First-principles data

When Cu4Hg2SnGeSe8 in Amm2 (+0.75% shear strain between [010] and [100]) is calculated with GGA-PBEsol, the energy relative to the unstrained cell is 0.044 meV/atom and the shear stress is 0.089 GPa.

When GeCl3F3Si in C2/m (under an applied pressure of 2 GPa) is calculated with HSE06+D3, the lattice constant a is 12.65 Å, the lattice constant b is 9.197 Å, the lattice constant c is 5.781 Å, the density is 2.612 g/cm³, the mean distance to the nearest neighbour is 1.856 Å and the shortest distance from Si to its first shell of neighbours is 1.996 Å.

When Ni3Mn3Sc5Mg in Imm2 is calculated with PBEsol+DMFT, the largest lasting moment of a d shell in the paramagnet is 2.727 μB and the largest instantaneous moment of a d shell is 3.021 μB.

When NbCoNi2Al4 in P4/mmm is calculated with DFT-LDA, the magnetic moment is 0.10 μB/atom.

When MnMg3O4 in Pmmm is calculated with DFT-LDA, the bulk modulus is 174 GPa.

We ran HSE06 hybrid DFT on GeBi2Sb2Te7 in P-3m1 (remark: doubtful: it includes the strain energy of another functional's geometry) and found that its formation energy is -0.16 eV/atom.

When CuIn4 in Im-3m is calculated with PBEsol+SOC, the computed band gap is 0.00 eV.

We ran BEEF-vdW on Ni2Ag3F7 in I4/mmm (under an applied pressure of 16 GPa) and found that its largest spin moment on one atom is 1.716 μB.